First-principles data

When a NaCl(100) (Fm-3m)/BeO(10-10) (P6$_3$mc) stack is calculated with r²SCAN+rVV10, the work of separation W$_{sep}$ is 0.326 J/m2, the shortest distance across the interface is 2.32 Å and the interface dipole potential step ΔV is -0.634 eV.
We ran r2SCAN meta-GGA on Al$_2$V$_3$TaTiC$_3$ (R3m) and found that its ΔE$_f$ is -0.66 eV atom⁻¹.
We ran r²SCAN+rVV10 with HSE06 band edges on AgInO$_2$(01-12) (R-3m)/ScAl$_3$C$_3$(10-14) (P6$_3$/mmc) and found that its VBM of AgInO$_2$ relative to ScAl$_3$C$_3$ is -1.41 eV and its CBM of AgInO$_2$ relative to ScAl$_3$C$_3$ is -0.522 eV.
We ran r²SCAN with HSE06 band edges on the Au/BeTe(001) interface (remark: this method failed a lab check: a barrier's change between two contacts on one III–V crystal; this method failed a lab check: a barrier's change between two nitrides or other such compounds on Si or Ge) and found that its n-type SBH is 1.86 eV and its p-type SBH is 0.551 eV.
When Sr$_4$As$_2$O(001) (I4/mmm)/GaAs(100) (F-43m) is calculated with r²SCAN+rVV10 with HSE06 band edges, the VBM of Sr$_4$As$_2$O relative to GaAs is -0.720 eV and the CBM of Sr$_4$As$_2$O relative to GaAs is -0.278 eV.
We ran r²SCAN+rVV10 with HSE06 band edges on SiTe$_2$(01-11) (P-3m1) deposited on NaH(100) (Fm-3m) (remark: this method failed a lab check: a barrier's change between two metals on one substrate) and found that its n-type SBH is 4.39 eV and its p-type SBH is 0.502 eV.
When a NiSi$_2$(111) (Fm-3m)/BAs(111)B (F-43m) stack, lattice match 2 is calculated with r²SCAN+rVV10, the shortest distance across the interface is 1.88 Å and the interface dipole potential step ΔV is 0.113 eV.
When a TmMg(100) (Pm-3m)/ZnAl$_2$O$_4$(100) (Fd-3m) stack is calculated with r²SCAN+rVV10, the shortest distance across the interface is 2.09 Å and the interface dipole potential step ΔV is -1.56 eV.
When the In$_{0.3125}$Ga$_{0.6875}$As$_{0.3125}$Sb$_{0.6875}$/Al$_{0.9375}$In$_{0.0625}$As heterojunction, (001) orientation, at the in-plane lattice constant of InP is calculated with HSE06 + SOC, the CBM of Al0.9375In0.0625As relative to In0.3125Ga0.6875As0.3125Sb0.6875 is 0.215 eV, the VBM of In0.3125Ga0.6875As0.3125Sb0.6875 relative to Al0.9375In0.0625As is 1.10 eV and the calculated E$_g$(Al0.9375In0.0625As) is 1.66 eV.
We ran r²SCAN+rVV10 on diboron tetrafluoride (P2$_1$/c) (remark: relaxed again to a b axis 12% shorter than its try's) and found that its DFT (r2SCAN+rVV10) work of adhesion to the silver (001) surface is 0.17 J/m2, its r2SCAN+rVV10 interfacial energy with Ag(001) is 1.27 J/m2 and its wetting ratio with the silver (001) surface calculated using r2SCAN with the rVV10 van der Waals correction is 0.07.
We ran r²SCAN+rVV10 on a SnO$_2$(100) (P4$_2$/mnm)/Al$_2$O$_3$(01-12) (R-3c) stack, lattice match 2 and found that its work of separation W$_{sep}$ is 1.73 J/m2, its shortest distance across the interface is 1.83 Å and its interface dipole potential step ΔV is 1.94 eV.
We ran r²SCAN+rVV10 on a Mg$_2$Si(110) (Fm-3m)/NaI(110) (Fm-3m) stack and found that its work of separation W$_{sep}$ is 0.668 J/m2, its shortest distance across the interface is 2.96 Å and its interface dipole potential step ΔV is 1.31 eV.